Computed values

At the r²SCAN level, ZnInGaSe3Te in P1 (uniaxially strained by -2.4% along [100]) shows an effective mass of electrons of 0.16 m0.
At the r²SCAN level, MgTi2O4 in Cmcm (remark: doubtful: the average over energy may be far from the value at the Fermi level itself, and can even change the other way) shows a density of electronic states g(E) within roughly 0.4 eV on either side of the Fermi level of 0.427 states/eV per atom.
According to r²SCAN, Cs2CaZn2S4 in C2/m has a heat of formation of -1.49 eV/atom.
At the CHGNet 0.3.0 (machine-learned potential) level, PdCo2RhO6 in R3 (ordered R3 structure with 50% unlike-atom pairs) shows a θD from elastic constants of 379.0 K.